First-principles data

Compound & Symmetry & System & Functional & Isomer shift against CaSnO3 or SnO2 (Sn) [mm/s] & Quadrupole splitting (Sn) [mm/s] & Field gradient Vzz (Sn) [×10²¹ V/m²] & Field gradient's asymmetry (Sn) \\
\hline
LaNiRhSnP & P4/nmm, no. 129 & 119Sn nuclear gamma resonance (NGR) spectrum & r²SCAN & 1.63 & 0.93 & -11.3 & 0.00 \\